Calculations on a (110)-oriented CaPd5Sc4 surface (space group #123) (film thickness 4.7 Å) with HSE06 yield a WF of 3.17 eV.
Calculations on GaOTi3 (space group #63) with PBEsol+DMFT yield a largest persistent d-electron local moment in the paramagnet of 0.182 μB, a maximum short-time (τ = 0) d-shell moment of 1.614 μB and a mass enhancement m*/m of 1.250.